Computed values

Crystal	Space group	Case	Theory	Result
MgVO3	Cmcm	+2.4% biaxial strain parallel to (100)	PBEsol+SOC	net spin moment 0.2 Bohr magnetons per atom
Ta8Sn	I4/mmm	-	HSE	ΔE_f -0.1 eV per atom
Hf5N4	I4/m	-1.2% biaxial strain in the (110) plane	GGA-PBEsol	calculated band gap 0.0 eV
BeZnSi2As4	C2	-	MACE-MPA-0 (machine-learned potential)	bulk modulus K 74 GPa